Compound & Symmetry & Functional & Magnetic moment per atom [μB/atom] \\
\hline
AcTaO4 & Pnma & r²SCAN+rVV10 & 0.00 \\
MgBe2F6 & C2/c, monoclinic & HSEsol & 0.00 \\
CaBiO(CO3)F & C2/m, monoclinic & r²SCAN & 0.00 \\
Cd4(NO3)F7 & Pcca, orthorhombic & HSE06+D3 & 0.00 \\
Ba2Ge2Te & I-42d, tetragonal & r²SCAN+rVV10 & 0.00 \\
KBaHfWO5N & Imm2 & r²SCAN & 0.00 \\
Li12Cu10Te11 & P1, triclinic & r²SCAN+rVV10 & 0.00 \\
ScSb2 & P4/nmm & r²SCAN+rVV10 & 0.00 \\
Ag7Te4 & P1 & r²SCAN+rVV10 & 0.00 \\
MgZr3C2N2 & P-4m2 & r²SCAN & 0.00 \\
V3Co2B4 & Immm, orthorhombic & r²SCAN & 0.00 \\
SbO2F & C2/c, monoclinic & r²SCAN+rVV10 & 0.00 \\
Zr5C4O & R-3m, rhombohedral & r²SCAN & 0.00 \\
Ag16PbMg7Ge8Se32 & P-4, tetragonal & HSE06 & 0.00 \\
PX-phase lead(II) titanate & - & HSE06 & 0.00 \\
Hf6C2N5 & R-3m, rhombohedral & r²SCAN & 0.00 \\